First-principles data

MnSrGe (100) surface [P4/nmm], 7.9 Å thin film; HSE12 (remark: doubtful); work function: 2.76 eV
RhNb$_4$ (11$\bar{2}$0) surface [R$\bar{3}$m], 9.1 Å thin film; HSE; work function: 4.40 eV
ZnPdNbTi (110) surface [P4mm], 4.0 Å thin film; r²SCAN; work function: 4.01 eV
GaZnAu$_6$Ba$_2$ (10$\bar{1}$0) surface [R$\bar{3}$m], 7.9 Å thin film; HSE; work function: 3.70 eV
LaSb$_2$ (010) surface [P2$_1$/c], 14.5 Å thin film; HISS; work function: 3.80 eV
TiAl5 [C2/m], (010) surface, 12.8 Å film; vdW-DF-cx; work function: 4.06 eV
Cu$_5$ScY$_4$ (110) surface [P4/mmm], 9.6 Å thin film; HSE12; work function: 3.26 eV
VMoN2 [P-6m2], (11-20) surface, 4.2 Å film; r²SCAN; work function: 4.00 eV
Zn$_3$Sr (11$\bar{2}$0) surface [R$\bar{3}$m], 6.5 Å thin film; OFR2; work function: 3.44 eV
Au$_2$GeSb (001) surface [Pmmn], 14.8 Å thin film; r²SCAN; work function: 4.67 eV
Co$_2$La$_6$N (110) surface [C2/m], 14.9 Å thin film; r²SCAN; work function: 2.53 eV
Sn$_2$Ti (010) surface [Fddd], 4.8 Å thin film; HSEsol; work function: 3.86 eV
VOBr2 [Immm], sheet, 1 layer; rVV10 (remark: doubtful); work function: 6.16 eV
Ga$_4$NPAs$_2$ (100) surface [I$\bar{4}$2m], 8.0 Å thin film; HSE (remark: doubtful: the run may have ended in a false, metastable or unconverged electronic or spin state); work function: 4.74 eV
Al$_3$Cu$_2$Ni (101) surface [P4/mmm], 11.2 Å thin film; HSE; work function: 4.17 eV
CoCuSn2 [P-6m2], (11-20) surface, 8.0 Å film; r²SCAN (remark: doubtful); work function: 4.57 eV
PdMg$_2$ (101) surface [I4/mcm], 8.4 Å thin film; r²SCAN; work function: 3.82 eV
BiInTi$_4$N$_2$ (11$\bar{2}$0) surface [P$\bar{6}$m2], 8.0 Å thin film; HSE; work function: 3.66 eV
V3Mo [Cmcm], (110) surface, 14.6 Å film; r2SCAN+D3(BJ)-ATM; work function: 4.04 eV
Rh2Pt [I4/mmm], (100) surface, 6.8 Å film; HSE; work function: 4.77 eV
ZrCoPt2, (100) film, about 8 Å thick ({110} on the underlying tetragonal axes); r²SCAN; work function: 4.39 eV
PtSrBaSi, (11$\bar{2}$0)-oriented slab, slab thickness of about 11 Å, indexed in the ordered cell, Ba atoms nearest the surface replaced with Ca; r²SCAN; work function: 2.98 eV
Cu$_6$Au$_5$Ni (010) surface [Cmmm], 5.8 Å thin film; r²SCAN; work function: 4.83 eV
ZrHf$_2$Sc$_3$N$_6$ (010) surface [C2/m], 4.8 Å thin film; TM; work function: 3.11 eV
Heusler AlRh$_2$Mn (110) surface, 8.4 Å thin film; DFT-LDA; work function: 4.80 eV
V7Fe6 [R-3m], (10-11) surface, 8.0 Å film; GGA-PBEsol (remark: doubtful); work function: 4.33 eV
AlAg$_4$Sc$_5$ (110) surface [P4/mmm], 4.8 Å thin film; GGA-PBEsol; work function: 3.67 eV
CoRh (110) surface [P4/mmm], 9.2 Å thin film; DFT-LDA; work function: 5.19 eV
Ta5Mo4Ni [P4/mmm], (110) surface, 9.0 Å film; vdW-DF2; work function: 4.28 eV
Mo$_2$WTa$_2$ (010) surface [Fmm2], 9.1 Å thin film; optB88-vdW; work function: 4.92 eV
AgRh$_2$Zr$_2$ (100) surface [P4/mbm], 11.2 Å thin film; WC; work function: 3.80 eV
Pt$_5$Ta (110) surface [C2/m], 14.1 Å thin film; GGA-PBEsol; work function: 5.43 eV